Relaxed structures from a DFT study of Cu on Ga's site at the As core of the Frank partial of vacancy type in GaAs (F-43m)

They can include metastable forms and reference structures, such as a clean host or a free molecule. Learned potentials proposed many of the starting structures, and made any amorphous part.

The defect in the dipole's cell (As308CuGa307), relaxed in r2SCAN:
616
Lattice="21.3215 -21.2769 -1.8854 20.0624 21.2769 1.9412 0 0 16.0337" pbc="T T T"
Ga 26.287 -11.041 0.028
As 26.293 -8.583 0.032
Ga 28.54 -7.615 0.005
As 33.071 -7.461 0.028
Ga 7.878 -6.618 0.047
Ga 35.275 -6.268 0.047
As 28.516 -5.206 0.02
Ga 24.014 -4.544 0.041
As 7.942 -4.14 0.036
Ga 30.56 -3.881 0.032
As 35.282 -3.74 0.047
Ga 10.313 -3.571 -0.006
Ga 3.354 -2.957 0.034
As 24.109 -2.11 0.037
Ga 29.547 -1.698 0.032
Ga 26.37 -1.223 0.019
As 3.496 -0.471 0.047
As 37.71 -0.357 0.049
As 19.102 -18.344 0.092
Ga 21.488 -17.58 0.095
As 21.579 -15.118 0.075
Ga 23.937 -14.338 0.061
Ga 16.943 -14.099 0.08
As 23.968 -11.875 0.052
As 17 -11.634 0.075
Ga 19.346 -10.949 0.069
Ga 12.429 -10.396 0.082
As 19.382 -8.5 0.068
As 12.448 -7.94 0.098
Ga 21.704 -7.755 0.056
Ga 14.817 -7.381 0.067
As 21.714 -5.31 0.056
As 14.854 -4.948 0.073
Ga 17.203 -4.329 0.074
Ga 37.64 -2.854 0.054
As 17.259 -1.914 0.109
Ga 19.571 -1.176 0.069
Ga 12.801 -0.485 0.143
As 12.778 1.877 1.019
Ga 9.476 7.561 1.784
As 7.357 6.184 1.938
As 14.093 7.623 1.903
Ga 16.332 8.562 1.946
As 9.533 10.021 1.872
As 16.306 11.008 1.938
Ga 11.684 11.327 1.907
Ga 27.455 -14.29 2.034
As 27.472 -11.788 2.039
Ga 29.686 -10.624 2.009
As 29.762 -8.161 2.027
Ga 25.153 -7.767 2.04
Ga 31.895 -6.787 2.035
As 25.156 -5.317 2.041
Ga 27.414 -4.387 2.024
As 31.892 -4.277 2.036
As 4.509 -3.833 2.035
Ga 6.899 -3.158 2.039
Ga 34.057 -2.938 2.044
As 27.733 -1.956 2.027
Ga 23.002 -1.251 2.046
As 7.172 -0.647 2.034
As 34.066 -0.307 2.039
Ga 4.81 0.32 2.027
Ga 31.875 0.994 2.027
As 22.991 1.176 2.039
As 16.148 1.251 2.005
Ga 18.429 2.042 2.015
Ga 25.297 1.955 2.027
As 4.963 2.82 2.012
As 32.154 3.478 2.019
Ga 7.369 3.611 2.02
Ga 34.538 4.033 2.023
As 25.297 4.362 2.015
As 18.495 4.481 2.015
Ga 27.642 4.932 2.015
Ga 20.788 5.281 2.004
As 34.648 6.521 2.014
As 27.722 7.365 2.002
As 20.83 7.725 1.981
Ga 30.1 7.87 2.007
Ga 23.147 8.474 1.988
As 30.123 10.328 2.001
As 23.185 10.921 1.978
Ga 25.527 11.612 1.987
Ga 18.609 11.855 1.957
As 25.572 14.063 1.979
As 18.637 14.313 1.95
Ga 20.976 15.1 1.964
As 21.045 17.561 1.959
As 22.675 -18.408 2.104
Ga 17.933 -17.49 2.095
As 25.114 -15.148 2.068
As 18.059 -15.011 2.083
Ga 20.42 -14.278 2.08
As 20.478 -11.815 2.072
As 13.545 -11.331 2.075
Ga 22.814 -11.046 2.058
Ga 15.898 -10.712 2.079
As 22.843 -8.588 2.056
As 15.924 -8.261 2.082
As 8.958 -7.561 2.059
Ga 18.273 -7.623 2.074
Ga 11.308 -6.961 2.073
As 18.301 -5.188 2.081
As 11.326 -4.476 2.09
Ga 20.615 -4.455 2.064
Ga 13.731 -4.114 2.077
As 20.697 -2.02 2.064
As 13.726 -1.719 2.099
Ga 16.114 -1.118 2.131
Ga 38.95 0.453 2.052
Ga 13.975 5.218 2.084
As 11.549 4.733 2.529
As 12.733 1.498 3.466
As 10.843 6.874 3.667
Ga 12.898 8.257 3.89
As 12.894 10.694 3.911
Ga 15.131 11.758 3.942
As 15.15 14.239 3.937
As 17.503 17.593 3.946
Ga 26.274 -11.04 4.044
As 26.284 -8.581 4.046
Ga 28.516 -7.583 4.024
As 33.078 -7.475 4.034
As 28.503 -5.184 4.035
Ga 24.018 -4.547 4.049
Ga 30.558 -3.878 4.037
As 35.283 -3.741 4.045
Ga 3.356 -2.959 4.031
Ga 29.546 -1.697 4.013
Ga 26.373 -1.229 4.041
As 3.5 -0.475 4.006
Ga 1.16 0.396 3.998
As 30.535 0.501 4.035
Ga 35.358 0.514 4.035
As 26.401 1.151 4.039
Ga 21.831 2.013 4.026
Ga 15.067 2.081 4.017
As 35.613 3.048 4.032
Ga 3.743 3.652 3.998
As 28.733 4.122 4.037
As 21.895 4.447 4.018
Ga 31.121 4.483 4.035
Ga 24.205 5.189 4.03
Ga 17.417 5.328 4.023
As 31.208 6.942 4.017
Ga 33.572 7.485 4.021
As 24.263 7.62 3.993
As 17.433 7.764 3.973
Ga 26.603 8.277 3.983
Ga 19.728 8.576 3.988
As 26.638 10.712 3.985
As 19.746 11.026 3.968
Ga 29.012 11.254 4.001
Ga 22.072 11.793 3.979
As 22.121 14.251 3.97
Ga 24.474 14.971 3.984
Ga 17.467 15.123 3.952
Ga 19.872 18.396 3.957
As 19.968 20.874 3.951
As 19.102 -18.344 4.103
Ga 21.488 -17.584 4.108
As 21.577 -15.12 4.087
Ga 23.933 -14.342 4.076
Ga 16.941 -14.105 4.085
As 23.96 -11.878 4.065
As 16.999 -11.639 4.08
Ga 19.346 -10.951 4.077
Ga 12.434 -10.388 4.065
As 19.382 -8.502 4.077
As 12.448 -7.934 4.054
Ga 21.705 -7.758 4.063
Ga 14.813 -7.368 4.093
Ga 7.858 -6.632 4.064
Ga 35.277 -6.27 4.05
As 21.717 -5.313 4.065
As 14.841 -4.931 4.106
Ga 17.198 -4.346 4.096
As 7.902 -4.158 4.07
Ga 37.639 -2.854 4.06
As 24.111 -2.113 4.052
As 17.268 -1.935 4.108
Ga 19.569 -1.174 4.062
As 37.708 -0.356 4.053
As 19.524 1.255 4.057
As 8.539 2.615 4.052
As 15.158 4.479 4.056
Ga 10.27 -3.637 4.196
Ga 12.722 -0.81 4.155
Ga 8.246 0.113 4.16
Ga 11.002 3.114 4.271
As 10.357 -1.218 4.834
Ga 28.614 1.831 4.793
Ga 9.55 7.333 5.781
As 9.594 9.879 5.829
As 7.342 6.149 5.901
As 13.994 7.512 5.926
Ga 11.688 11.302 5.914
Ga 27.488 -14.309 6.047
As 27.487 -11.803 6.035
Ga 29.714 -10.665 5.954
As 29.774 -8.187 6.001
Ga 31.894 -6.785 6.03
Ga 27.414 -4.379 6.044
As 31.892 -4.271 6.041
As 4.47 -3.848 6.045
As 27.753 -1.951 6.041
As 34.126 -0.338 6.047
Ga 4.665 0.339 6.036
Ga 31.933 0.874 6.037
As 22.93 1.167 6.03
Ga 25.212 1.914 6.024
As 4.944 2.822 6.003
As 32.15 3.415 6.028
Ga 7.365 3.602 6.023
Ga 34.523 4.023 6.034
As 25.332 4.343 6.017
Ga 27.663 5.063 6.018
Ga 20.8 5.288 6.029
As 34.645 6.513 6.028
As 27.705 7.46 6.008
As 20.853 7.73 5.989
Ga 30.101 7.887 6.014
Ga 16.248 8.505 5.968
Ga 23.164 8.48 5.997
As 30.129 10.34 6.008
As 23.186 10.922 5.986
As 16.283 10.97 5.953
Ga 25.53 11.587 5.996
Ga 18.591 11.838 5.968
As 25.562 14.041 5.992
As 18.628 14.302 5.959
Ga 20.97 15.094 5.97
As 21.044 17.557 5.962
As 22.685 -18.407 6.116
Ga 17.931 -17.489 6.103
As 25.131 -15.148 6.077
As 18.055 -15.009 6.093
Ga 20.416 -14.277 6.089
As 20.475 -11.813 6.082
As 13.534 -11.311 6.083
Ga 22.811 -11.044 6.07
Ga 15.895 -10.727 6.085
As 22.842 -8.587 6.067
As 15.924 -8.282 6.086
Ga 25.151 -7.763 6.052
As 8.973 -7.569 6.066
Ga 18.272 -7.635 6.087
Ga 11.358 -7.088 6.087
As 25.157 -5.313 6.053
As 18.298 -5.204 6.096
As 11.413 -4.66 6.101
Ga 20.609 -4.463 6.07
Ga 13.751 -4.014 6.117
Ga 6.837 -3.165 6.072
Ga 34.073 -2.954 6.05
As 20.672 -2.029 6.072
Ga 22.98 -1.26 6.054
Ga 16.216 -1.038 6.11
As 6.924 -0.635 6.096
Ga 38.958 0.451 6.06
As 16.066 1.363 6.142
Ga 18.393 2.102 6.069
As 18.501 4.529 6.052
Ga 13.897 5.061 6.052
As 13.865 -1.572 6.168
As 12.095 3.438 6.399
Ga 28.612 1.833 7.264
As 10.388 -1.18 7.36
As 10.695 6.872 7.838
Ga 12.829 8.197 7.921
As 12.874 10.659 7.925
Ga 15.111 11.752 7.948
As 15.144 14.239 7.946
Ga 26.288 -11.041 8.046
As 26.294 -8.583 8.05
Ga 28.541 -7.615 8.023
As 33.07 -7.455 8.042
As 28.517 -5.206 8.037
Ga 30.561 -3.882 8.048
Ga 10.282 -3.609 8.002
Ga 29.549 -1.699 8.048
Ga 26.373 -1.223 8.034
Ga 8.335 0.213 7.973
Ga 1.159 0.397 8.038
As 30.531 0.503 8.035
As 26.397 1.157 8.018
As 19.575 1.256 8.041
Ga 21.87 2.015 8.046
As 8.581 2.827 8.047
As 35.613 3.045 8.039
Ga 3.76 3.652 8.007
As 28.73 4.127 8.006
As 21.919 4.449 8.029
Ga 31.119 4.484 8.015
Ga 24.222 5.192 8.007
As 31.206 6.943 8.017
Ga 33.567 7.499 8.026
As 24.267 7.622 8.007
As 17.446 7.775 7.97
Ga 26.606 8.275 8.03
Ga 19.74 8.581 7.983
As 26.637 10.709 8.011
As 19.748 11.028 7.975
Ga 29.008 11.252 8.012
Ga 22.072 11.792 7.987
As 22.111 14.246 7.979
Ga 24.46 14.959 7.989
Ga 17.464 15.124 7.959
As 17.506 17.597 7.954
Ga 19.879 18.4 7.965
As 19.993 20.879 7.959
As 19.101 -18.343 8.109
Ga 21.488 -17.58 8.113
As 21.579 -15.118 8.092
Ga 23.936 -14.338 8.079
Ga 16.942 -14.099 8.097
As 23.968 -11.876 8.069
As 16.998 -11.633 8.094
Ga 19.346 -10.95 8.089
Ga 12.428 -10.396 8.101
As 19.382 -8.502 8.091
As 12.446 -7.94 8.118
Ga 21.704 -7.757 8.073
Ga 14.816 -7.386 8.087
Ga 7.866 -6.635 8.065
Ga 35.276 -6.266 8.063
As 21.716 -5.313 8.072
As 14.852 -4.955 8.096
Ga 24.015 -4.545 8.057
Ga 17.198 -4.328 8.099
As 7.918 -4.166 8.056
As 35.283 -3.738 8.063
Ga 3.354 -2.955 8.051
Ga 37.64 -2.854 8.07
As 24.112 -2.111 8.052
As 17.255 -1.91 8.128
Ga 19.569 -1.175 8.088
Ga 12.713 -0.592 8.134
As 3.497 -0.471 8.065
As 37.71 -0.357 8.066
Ga 35.359 0.512 8.06
As 15.114 4.517 8.097
Ga 17.389 5.345 8.065
Ga 14.968 2.116 8.243
Ga 10.721 4.372 8.164
As 12.614 1.74 8.898
Ga 9.466 7.572 9.8
As 14.089 7.654 9.925
As 9.53 10.03 9.889
Ga 11.683 11.335 9.916
Ga 29.687 -10.625 10.031
As 29.763 -8.161 10.047
Ga 27.415 -4.386 10.041
As 27.735 -1.954 10.043
Ga 4.814 0.319 10.044
Ga 31.873 0.995 10.044
As 23.008 1.178 10.045
Ga 25.309 1.956 10.038
As 4.96 2.82 10.027
As 32.152 3.479 10.035
Ga 7.363 3.61 10.03
Ga 34.537 4.033 10.04
As 25.299 4.363 10.032
As 18.537 4.524 10.05
Ga 27.644 4.932 10.032
Ga 20.825 5.303 10.033
As 7.354 6.186 9.953
As 34.647 6.521 10.032
As 27.722 7.365 10.019
As 20.845 7.742 10.001
Ga 30.1 7.87 10.024
Ga 23.158 8.482 10.008
Ga 16.335 8.58 9.967
As 30.123 10.327 10.018
As 23.187 10.925 9.995
As 16.307 11.022 9.958
Ga 25.526 11.608 10.005
Ga 18.612 11.864 9.975
As 25.564 14.056 9.996
As 18.638 14.32 9.968
Ga 20.977 15.104 9.982
As 21.046 17.564 9.976
As 22.676 -18.408 10.121
Ga 17.933 -17.49 10.112
As 25.115 -15.148 10.086
As 18.059 -15.011 10.1
Ga 20.42 -14.279 10.098
Ga 27.457 -14.29 10.052
As 20.479 -11.816 10.09
As 27.473 -11.789 10.057
As 13.545 -11.328 10.094
Ga 22.815 -11.046 10.076
Ga 15.898 -10.709 10.098
As 22.845 -8.589 10.073
As 15.923 -8.258 10.104
Ga 25.154 -7.768 10.057
As 8.961 -7.558 10.077
Ga 18.272 -7.618 10.095
Ga 11.31 -6.949 10.093
Ga 31.896 -6.787 10.053
As 25.157 -5.316 10.058
As 18.301 -5.181 10.103
As 11.328 -4.463 10.108
Ga 20.617 -4.457 10.078
As 31.892 -4.277 10.054
Ga 13.739 -4.103 10.101
As 4.508 -3.832 10.053
Ga 6.898 -3.161 10.057
Ga 34.057 -2.938 10.061
As 20.704 -2.023 10.076
As 13.72 -1.709 10.12
Ga 23.008 -1.249 10.061
Ga 16.099 -1.069 10.123
As 7.178 -0.649 10.051
As 34.065 -0.307 10.056
Ga 38.95 0.453 10.069
As 16.267 1.322 10.125
Ga 18.534 2.095 10.066
Ga 13.991 5.259 10.118
As 11.565 4.748 10.543
As 12.771 1.525 11.413
As 10.845 6.885 11.672
Ga 12.888 8.288 11.901
As 12.888 10.718 11.928
Ga 28.517 -7.582 12.043
Ga 3.356 -2.959 12.05
Ga 29.547 -1.696 12.031
As 3.504 -0.475 12.024
Ga 1.163 0.396 12.016
Ga 21.89 2.02 12.048
As 35.613 3.048 12.049
Ga 3.744 3.652 12.015
As 21.914 4.454 12.046
As 31.208 6.943 12.034
Ga 33.572 7.487 12.04
As 24.271 7.626 12.013
As 17.438 7.78 11.991
Ga 26.61 8.282 12.002
Ga 19.734 8.586 12.005
As 26.642 10.716 12.003
As 19.749 11.034 11.986
Ga 29.016 11.258 12.019
Ga 15.131 11.767 11.961
Ga 22.075 11.798 11.996
As 15.15 14.246 11.956
As 22.122 14.254 11.989
Ga 24.475 14.972 12.002
Ga 17.468 15.126 11.97
As 17.504 17.596 11.964
Ga 19.873 18.397 11.976
As 19.969 20.875 11.969
As 19.103 -18.344 12.12
Ga 21.49 -17.584 12.126
As 21.578 -15.121 12.105
Ga 23.934 -14.342 12.093
Ga 16.941 -14.104 12.102
As 23.961 -11.878 12.082
As 17 -11.639 12.098
Ga 19.347 -10.951 12.094
Ga 26.275 -11.041 12.062
Ga 12.437 -10.379 12.084
As 26.285 -8.581 12.064
As 19.384 -8.501 12.093
As 12.451 -7.921 12.074
Ga 21.707 -7.757 12.08
As 33.077 -7.472 12.055
Ga 14.816 -7.353 12.115
Ga 7.864 -6.622 12.081
Ga 35.277 -6.268 12.07
As 21.719 -5.313 12.08
As 28.503 -5.184 12.053
As 14.845 -4.913 12.131
Ga 24.019 -4.546 12.065
Ga 17.198 -4.31 12.11
As 7.912 -4.147 12.088
Ga 30.558 -3.879 12.055
As 35.282 -3.739 12.063
Ga 37.639 -2.853 12.078
As 24.113 -2.112 12.068
As 17.26 -1.888 12.112
Ga 19.578 -1.172 12.069
Ga 26.375 -1.227 12.059
As 37.708 -0.355 12.071
As 30.535 0.502 12.053
Ga 35.358 0.515 12.052
As 26.403 1.153 12.057
As 19.604 1.256 12.071
Ga 15.077 2.125 12.084
As 8.539 2.617 12.055
As 28.734 4.122 12.056
As 15.164 4.519 12.081
Ga 31.121 4.484 12.053
Ga 24.219 5.196 12.053
Ga 17.43 5.347 12.053
Ga 10.28 -3.613 12.221
Ga 12.725 -0.754 12.173
Ga 8.251 0.12 12.177
Ga 11.007 3.093 12.249
Ga 28.615 1.832 12.814
As 10.372 -1.187 12.871
Ga 9.561 7.322 13.803
As 9.598 9.872 13.847
As 7.347 6.147 13.918
As 13.982 7.542 13.934
Ga 11.685 11.306 13.936
Ga 29.717 -10.67 13.972
As 29.775 -8.191 14.019
Ga 18.446 2.098 14.046
As 4.949 2.822 14.019
As 32.15 3.416 14.045
Ga 7.373 3.601 14.034
As 25.34 4.345 14.04
Ga 13.848 5.1 14.036
Ga 27.669 5.067 14.038
As 34.646 6.513 14.045
As 27.709 7.465 14.027
As 20.855 7.734 14.006
Ga 30.105 7.892 14.033
Ga 16.245 8.508 13.985
Ga 23.167 8.484 14.016
As 30.133 10.346 14.027
As 23.189 10.925 14.003
As 16.282 10.972 13.972
Ga 25.534 11.592 14.013
Ga 18.59 11.837 13.987
As 25.567 14.046 14.009
As 18.628 14.301 13.978
Ga 20.97 15.093 13.989
As 21.045 17.557 13.981
As 22.687 -18.407 14.133
Ga 17.931 -17.49 14.12
As 25.134 -15.148 14.094
As 18.056 -15.009 14.109
Ga 20.416 -14.277 14.106
Ga 27.492 -14.312 14.065
As 20.476 -11.814 14.098
As 27.488 -11.805 14.053
As 13.536 -11.309 14.099
Ga 22.811 -11.043 14.086
Ga 15.897 -10.725 14.102
As 22.842 -8.586 14.084
As 15.926 -8.279 14.102
Ga 25.151 -7.762 14.069
As 8.981 -7.557 14.083
Ga 18.272 -7.628 14.098
Ga 11.366 -7.067 14.107
Ga 31.894 -6.786 14.051
As 25.156 -5.312 14.071
As 18.299 -5.194 14.102
As 11.428 -4.633 14.124
Ga 20.612 -4.461 14.085
Ga 27.413 -4.378 14.061
As 31.892 -4.272 14.06
Ga 13.763 -3.967 14.14
As 4.472 -3.85 14.063
Ga 6.839 -3.16 14.087
Ga 34.072 -2.954 14.069
As 20.672 -2.029 14.085
As 27.752 -1.949 14.06
Ga 22.982 -1.259 14.069
Ga 16.245 -0.972 14.142
As 6.931 -0.632 14.113
As 34.126 -0.338 14.064
Ga 4.668 0.34 14.055
Ga 38.958 0.451 14.077
Ga 31.934 0.874 14.054
As 22.949 1.167 14.062
Ga 25.226 1.915 14.052
Ga 34.523 4.024 14.051
As 18.506 4.527 14.074
Ga 20.804 5.294 14.051
As 13.889 -1.51 14.187
As 16.124 1.44 14.198
As 12.093 3.43 14.364
Ga 28.615 1.833 15.287
As 10.438 -1.111 15.405
As 10.709 6.847 15.858
Ga 12.826 8.194 15.944
As 12.872 10.657 15.947
Ga 8.334 0.221 15.995
As 26.402 1.157 16.047
Ga 3.765 3.653 16.024
As 28.733 4.128 16.025
As 21.917 4.446 16.047
Ga 31.122 4.485 16.033
Ga 24.221 5.193 16.026
As 31.208 6.944 16.035
Ga 33.569 7.5 16.043
As 24.268 7.623 16.025
As 17.414 7.718 15.982
Ga 26.608 8.28 16.047
Ga 19.714 8.548 15.998
As 26.641 10.715 16.029
As 19.736 11.006 15.991
Ga 29.013 11.261 16.03
Ga 15.109 11.749 15.967
Ga 22.063 11.779 16.004
As 15.143 14.237 15.964
As 22.108 14.238 15.997
Ga 24.459 14.957 16.006
Ga 17.463 15.123 15.977
As 17.505 17.595 15.971
Ga 19.878 18.4 15.982
As 19.993 20.878 15.975
Ga 1.159 0.397 16.054
As 30.534 0.502 16.052
Ga 35.359 0.512 16.077
As 19.572 1.253 16.055
Ga 21.866 2.011 16.069
As 8.577 2.82 16.066
As 35.613 3.045 16.056
As 14.986 4.416 16.061
Ga 17.3 5.259 16.071
Cu 14.981 2.052 16.165
Ga 10.733 4.329 16.164
